With r2SCAN, we obtain for C_O near the a-SiO2/a-InGaZnO4 interface (a-InGaZnO4 side of interface 2, d = 2.2 Å) (remark: one site in one model; one charge is only metastable; the glass itself may hold the carrier; includes a wider rearrangement of the stack; an unsure charge correction; the same calculation in HSE06 missed its lab check) an ε(+6/+4) − E_VBM, a-InGaZnO4 of 2.50 eV and an ε(+6/+2) − E_VBM, a-InGaZnO4 of 2.05 eV. Calculations on N_O near the a-Al2O3/a-InGaZnO4 interface (a-InGaZnO4 side of interface 2, d = 6.6 Å) with HSE06 (remark: one site in one model; a metastable level; the glass itself may hold the carrier; includes a wider rearrangement of the stack; its depth differs with its charge; this method missed its lab check) yield an ε(+1/0) − E_VBM, a-InGaZnO4 of 1.86 eV. With HISS, we obtain for a Ga vacancy near the a-HfO2/a-InGaZnO4 heterojunction (a-InGaZnO4 side of interface 1, d = 1.0 Å) (remark: one site in one model; the glass itself may hold the carrier; the defect moves or rebonds away from this site; includes a wider rearrangement of the stack; the same calculation in HSE06 missed its lab check) an ε(-1/-3) − E_VBM, a-InGaZnO4 of 3.48 eV.